DFT results

ZnIn2VO6 (P1), at 600 K
functional: r2SCAN+U
phonon frequency at which cumulative κ_lat reaches 50% of the total: 52 cm^-1
phonon frequency at which cumulative κ_lat reaches 90% of the total: 155 cm^-1

CaBe2As2 (P-3m1)
functional: r2SCAN
clamped-ion dielectric permittivity ε(∞): 9.11
ε_ion: 5.50
RI: 3.02
birefringence Δn: 0.094
below-gap reflectance: 0.252
electronic dipole polarizability: 15.4 Å³ per formula unit